{"formula": "Bi2O3", "sg": "P-421c", "case": "electrons", "xc": "HSE06 with spin–orbit coupling", "Seebeck coefficient at 900 K (doping 1e+18 per cm³) [μV/K]": -509, "Seebeck coefficient at 900 K (doping 1e+19 per cm³) [μV/K]": -313, "Seebeck coefficient at 900 K (doping 1e+20 per cm³) [μV/K]": -137}
{"formula": "Li2TiSiO5", "sg": "P4/nmm", "case": "electrons", "xc": "HSE06 with spin–orbit coupling", "Seebeck coefficient at 600 K (doping 1e+18 per cm³) [μV/K]": -762, "Seebeck coefficient at 600 K (doping 1e+19 per cm³) [μV/K]": -564, "Seebeck coefficient at 600 K (doping 1e+20 per cm³) [μV/K]": -366, "Seebeck coefficient at 600 K (doping 1e+21 per cm³) [μV/K]": -178}